Computed values

Q: What does r2SCAN give for Ti<sub>4</sub>MoFe<sub>3</sub> (space group P4/mmm)?
A: The average Bader charge of Ti is 1.25 e, the average Bader charge of Mo is -1.05 e and the average Bader charge of Fe is -1.32 e.

Q: What does r2SCAN+U give for Rb3Mn2Cl4F3 (space group Imm2)?
A: The magnetic moment per atom is 0.00 Bohr magnetons per atom.

Q: What does r2SCAN give for AuGeSiP<sub>3</sub> (space group Cm)?
A: The ΔH<sub>f</sub> is -0.11 eV per atom.

Task: estimate the HSE06 result for Li6ZnF8 (space group Fm-3m).
Answer: calculated E<sub>g</sub> (direct) 8.68 eV and calculated band gap with SOC 8.67 eV

Q: What does r2SCAN+rVV10 give for Fr<sub>2</sub>LiTlCl<sub>6</sub> (space group Fm-3m)?
A: The VB1–VB2 splitting is 0.00 eV.

Task: estimate the r2SCAN+rVV10 shifted to the HSE06 gap result for YAlSe<sub>3</sub> (space group Cm).
Answer: 589 nm refractive index along an indicatrix axis inclined at 35° to a 2.69, refractive index at 589 nm at 25° to the c axis 2.72 and RI at 589 nm (along b) 2.80

Task: estimate the HSE06 result for NaMg<sub>4</sub>Os<sub>2</sub>H<sub>13</sub> (space group P6<sub>3</sub>/mmc).
Answer: calculated band-gap energy 4.54 eV

Q: What does r2SCAN+rVV10 give for HfSeS (space group P3m1)?
A: The bulk modulus K is 37 GPa.